Computed values

Compound	Symmetry	Case	Theory	Remark	Ba 3d core-level shift with respect to Ba_Hf in the -2 charge state [eV]
monoclinic HfO2	#14	Ba-S pair (Ba_Hf–S_O), charge 0, on the O site with 3 Hf at 2.04 to 2.14 Å, atom: Ba with 6 O at 2.34 to 2.64 Å and 1 S at 2.74 Å, part of the defect	HSE06 ΔSCF on r2SCAN geometries	such values missed their lab check, which had only other elements	1.09